Compound & Space group & System & Method & Remark & Electron band mass [m₀] \\
\hline
GaAlAg₂Se₄ & I4̄ & - & PBE & - & 0.09 \\
P-gold(I) bromide & - & -0.75% uniaxial strain along [100] & revPBE+D3(BJ) & - & 0.62 \\
ScInO₃ & P3m1 & - & LDA & - & 0.35 \\
CaBaTi2O6 & P4/mmm & - & PBE & - & 0.59 \\
Zn2HfSnO6 & R3 & +1.6% biaxial strain in the (10-10) plane, other dimensions held & PBE & - & 0.28 \\
HfSe₂ (hafnium diselenide) & - & freestanding sheet & LDA (VWN) & - & 0.29 \\
B2PN & - & sheet, -1.6% uniaxial strain along a shortest lattice vector & PBEsol & doubtful: the differences between the cells may be largely numerical noise or rounding & 0.55 \\
GaCaSiH & P3m1 & - & r2SCAN & - & 0.26 \\
ScGe₂SbTe₅ & P3m1 & - & LDA & doubtful: the gap is so narrow that the bands may be inverted & 0.19 \\
K₂HfF₆ (potassium hexafluorohafnate) & C2/c & +2% biaxial strain in the (001) plane & PBEsol & doubtful & 3.02 \\
ordered WSe₁.₂₅Te₀.₇₅ & P3m1 & -1.5% uniaxial strain along [1-100] & PBE+D3(BJ) & doubtful: the gap is so narrow that the bands may be inverted & 0.56 \\
Cu₂Li₂NCl & Immm & +1.5% biaxial strain in the (010) plane, other dimensions held & r2SCAN & doubtful & 0.70 \\